At the MACE-MPA-0 (machine-learned potential) level, a neutral Al monovacancy in AlScO3 [R3c] (40-atom cell, chemical potentials of the pure elements) shows a formation enthalpy of 11.5 eV.
According to EAM (force field), a neutral monovacancy (14-fold site) in ω-Zr [P6/mmm] (36-atom cell, chemical potentials of the pure elements) has a formation enthalpy of 1.8 eV.
At the PW91 level, a neutral Si interstitial in PdPtSi [F-43m] (24-atom cell, chemical potentials of the pure elements) (remark: doubtful: it includes the strain energy of another functional's geometry) shows a formation enthalpy of 1.8 eV.
At the DFT (PBE) level, neutral antisite P on the Al sublattice (next to 4 P) in B3Al3P5As [Pmm2] (24-atom cell, chemical potentials of the pure elements) shows a formation enthalpy of 2.5 eV.
According to DFT (PBEsol), a neutral Ta monovacancy in TiTaSi2 [R-3m] (28-atom cell, chemical potentials of the pure elements) has a formation enthalpy of 1.8 eV.
At the SevenNet-0+D3(BJ) (machine-learned potential) level, a neutral Mg monovacancy (site 1 of 3) in ZnMgO2 [P3m1] (48-atom cell, chemical potentials of the pure elements) shows a formation enthalpy of 7.0 eV.
At the r2SCAN meta-GGA level, a neutral Nb vacancy in NbP [I41md] (36-atom cell, P-rich) (remark: doubtful) shows a formation enthalpy of 2.5 eV.
According to DFT-LDA, a neutral F vacancy in CaF2 [Fm-3m] (48-atom cell, F-rich) (remark: doubtful) has a formation enthalpy of 7.3 eV.
According to DFT-LDA, a neutral Se monovacancy in Hf2S3Se [P3m1] (24-atom cell, chemical potentials of the pure elements) (remark: doubtful: it includes the strain energy of another functional's geometry) has a formation enthalpy of 1.5 eV.
According to r2SCAN meta-GGA, a neutral O monovacancy in SnSiO4 [I41/amd] (36-atom cell, chemical potentials of the pure elements) (remark: doubtful: it includes the strain energy of another functional's geometry) has a formation enthalpy of 5.2 eV.
At the PBE+D3(BJ) level, neutral antisite C on the Ge sublattice in Si2CGe [P-4m2] (32-atom cell, chemical potentials of the pure elements) (remark: doubtful: it includes the strain energy of another functional's geometry) shows a formation enthalpy of -0.9 eV.
At the SevenNet-0 (machine-learned potential) level, a neutral Al vacancy (site 3 of 3) in LiAl5O8 [Pmna] (28-atom cell, from the pure elements) shows a formation enthalpy of 11.5 eV.
At the PBE+D3(BJ) level, a neutral Ga monovacancy (next to 1 Ga and 3 Te) in Ga2TeSe [R3m] (28-atom cell, chemical potentials of the pure elements) shows a formation enthalpy of 2.2 eV.
According to PET-MAD-S 1.6 (machine-learned potential), a neutral Ti monovacancy (site 1 of 2) in Ti3ZrSi8 [Cm] (24-atom cell, chemical potentials of the pure elements) has a formation enthalpy of 3.6 eV.
According to DFT (PBEsol), neutral antisite Hf on the Ti sublattice in TiHfCuSb3 [Pmm2] (24-atom cell, chemical potentials of the pure elements) has a formation enthalpy of -0.1 eV.
According to PET-OMat-S (machine-learned potential), neutral antisite W on the Se sublattice (site 2 of 2) in W3S4Se2 [Cm] (27-atom cell, chemical potentials of the pure elements) (remark: doubtful: it includes the strain energy of another functional's geometry) has a formation enthalpy of 5.4 eV.